First-principles data

formula  theory  remark  formation energy E_f with respect to gaseous CH4, H2O and H2 [eV]
CHCCCHCCO on the (100) surface of iridium  r2SCAN+rVV10//rev-vdW-DF2  the same calculation in rev-vdW-DF2 missed its lab check  6.97